Sn$_{3}$V$_{2}$Se$_{10}$ (C2/m), sheet, number of layers: 2 by r2SCAN → work function Φ 5.9 eV
L12 Ru$_{3}$Nb(311) slab, thickness t = 4.6 Å by PBEsol → work function Φ 4.5 eV
InAgAuPd(100) slab (I$\bar{4}$m2), thickness t = 4.2 Å by optPBE-vdW → work function Φ 4.6 eV
Al$_{2}$Ca$_{3}$Ge$_{4}$(010) slab (C2/m), thickness t = 6.1 Å by PBEsol → work function Φ 3.9 eV
PdTiZr$_{2}$Te$_{8}$, neutral Ti-on-Zr antisite defect (site 1 of 2) in a sheet, 36-atom supercell by r²SCAN+D3(BJ) → work function Φ 4.8 eV
diindium selenide, (001) film, ≈9-Å-thick layer by HSE06 → work function Φ 3.9 eV
CuSr$_{2}$Ba, (11-20) film, approximately 9 Å thick, indexed in the ordered unit cell, with Eu on the outermost Ba sites by HSE06 (remark: doubtful: this k-mesh is coarse for a metal) → work function Φ 2.7 eV
Co$_{3}$ZrSc$_{2}$(101) slab (P4/mmm), thickness t = 11.8 Å by r²SCAN+rVV10 → work function Φ 3.6 eV
SrCaAu2Ga2 (P-3m1), (11-20) surface, 9.1 Å film by PBEsol → work function Φ 3.4 eV
PdLa$_{3}$(110) slab (Cmcm), thickness t = 11.0 Å by r²SCAN+SOC → work function Φ 2.7 eV
ZrVSe4 (P21), (100) surface, 11.1 Å film by r2SCAN (remark: doubtful: the cells may differ in a second way, such as a distortion that only some of them made, so their differences needn't come from the stated change) → work function Φ 5.6 eV
Ba3Sr4 (I4/mmm), (101) surface, 14.2 Å film by r2SCAN → work function Φ 2.5 eV